First-principles data

substrate-free Hf0.5Zr0.5O2 film 8 cation layers thick, cut parallel to the (112) plane of the tetragonal P42/nmc crystal, indexed on a 3.6 × 3.6 × 5.2 Å cell, Hf and Zr in alternate planes, with 2 H2O taken up on each face per 37 Å² cell by r2SCAN+rVV10 (remark: not checked against measurements; it may have no barrier to the lower form; only metastable) → effective coordination number in cation layer 1 (counted from the surface, mean of both faces) 6.4, effective coordination number in cation layer 2 (counted from the surface, mean of both faces) 6.2, effective coordination number in cation layer 3 (counted from the surface, mean of both faces) 7.4, effective coordination number in cation layer 4 (counted from the surface, mean of both faces) 6.7
amorphous InGaZnO4, O atom (bonded to 1 In, 2 Ga and 1 Zn; 3.44 Å from the defect) at an O vacancy holding one H (charge +1; as H on metal; the missing O was bonded to 3 In and 1 Ga; nearest metals In at 1.9 Å, In at 2.1 Å, Ga at 2.4 Å, In at 2.4 Å and Ga at 3.3 Å) by LAK on r2SCAN geometries (remark: such values missed their lab check; a learned potential made the glass; includes a lasting rearrangement of the glass) → quadrupole coupling C_Q of ¹⁷O 2.67 MHz
CO(ads) on Rh(111), 1.01 nm² cell by rev-vdW-DF2 (remark: the surface itself rearranges; a forced packing, past saturation) → mean adsorption energy per adsorbate (negative if bound) (16.9 per nm²) -1.08 eV
isolated neutral Cd–Bi diatomic system, lowest electronic state found, head-on collision, by centre-of-mass energy by scalar-relativistic LDA (remark: not checked against measurements) → distance of closest approach (at 300 eV) 1.030 Å, distance of closest approach (at 1000 eV) 0.771 Å, distance of closest approach (at 3000 eV) 0.567 Å
reaction Ni(EtCp)* + H* → Ni* + EtCpH* on Ni(111), EtCpH: 1-ethylcyclopentadiene by harmonic transition-state theory on RPBE//rev-vdW-DF2 (remark: only an estimate, as no saddle converged) → log10 of the forward rate constant in s⁻¹ (200 °C, per site at unit coverages) -8.8, log10 of the forward rate constant in s⁻¹ (300 °C, per site at unit coverages) -4.9, log10 of the forward rate constant in s⁻¹ (400 °C, per site at unit coverages) -2.3, log10 of the backward rate constant in s⁻¹ (300 °C, per site at unit coverages) 8.8
clean Ir(111) surface, O atom (bonded to C; O-C 1.14 Å; one of 3 alike) of intact adsorbed Mo(CO)6, coverage 0.98 per nm² by r2SCAN+rVV10 (remark: at best metastable, as a reacted form is lower) → height above the adsorbate-free surface's top heavy atom 4.5 Å
amorphous HfO2 with 6.7×10¹⁴ OH/cm², reaction [C6H6N]* + HfI4 → I* + [C6H6N]HfI3 at a full inhibitor layer of aniline (bound by aniline + OH* → C6H6N* + H2O; 4.2 per nm²), 1.19 nm² cell by HSE06-D3(BJ)//r2SCAN+rVV10 (remark: not checked against measurements; one patch of a glass that a learned potential made) → reaction energy (from the separated reactants to the adsorbed products) -0.87 eV, reaction energy (from the separated reactants to the separated products) 0.27 eV
wurtzite GaN (P63mc), Fe on Ga's site next to interstitial H, charge +1, spin 5/2, about C3v symmetry, nucleus: Ga with 4 N at 1.93 to 2.08 Å, 4.29 Å from the atom with the most spin by hybrid DFT (HSE06) (remark: the isotropic part lacks core polarization) → isotropic ⁶⁹Ga hyperfine coupling a 11.8 MHz, axial ⁶⁹Ga hyperfine coupling b (A∥ = a + 2b) 2.10 MHz
Si(OH)3-OAs(OH)2 + OH⁻ reaction in water (Si–O cleavage, cluster model of arsenic-doped oxide), 3 further explicit waters, etchant at 1 mol/L, associative path by ωB97M-V/SMD//B3LYP-D4 (remark: this method missed its lab check; the change with temperature is unreliable) → Gibbs energy barrier at 80 °C (largest rise from the reactants or any minimum reached first) 41.9 kJ/mol, log10 of the Eyring rate per bond in s⁻¹ (80 °C, 1 mol/L of etchant) 6.7
silicon (100)-(2×1) surface, dimer dangling bonds each saturated by one H, reaction Si-H* + MoO2Cl2 → Si-Cl* + MoHO2Cl (ligand's swap with surface hydrogen), 1.18 nm² cell by transition-state theory on rev-vdW-DF2//r2SCAN+rVV10 (remark: not checked against measurements) → log10 of the rate of crossing the barrier in s⁻¹ (from the gas at 1 Torr, per free site, 100 °C) -7.6, log10 of the rate of crossing the barrier in s⁻¹ (from the gas at 1 Torr, per free site, 200 °C) -5.9, log10 of the rate of crossing the barrier in s⁻¹ (from the gas at 1 Torr, per free site, 300 °C) -4.8, log10 of the rate of crossing the barrier in s⁻¹ (from the gas at 1 Torr, per free site, 400 °C) -3.9, log10 of the rate constant of crossing the barrier in s⁻¹ (from the adsorbed state, 100 °C) -0.2, log10 of the rate constant of crossing the barrier in s⁻¹ (from the adsorbed state, 200 °C) 2.4
greenockite (CdS), Si_i by r2SCAN+rVV10 (remark: the guest may have taken a host atom's site) → Bader charge of the Si atom (defect charge +4) 2.67 e
RuTi (Pm-3m), one H atom captured by the Ti monovacancy, H next to 2 Ru and 2 Ti, including the vacancy's formation, H taken from H2 gas, removed Ti referred to the pure element by r2SCAN+rVV10 on rescaled r2SCAN geometries (remark: not checked against measurements) → solution energy (without zero-point energy) 3.54 eV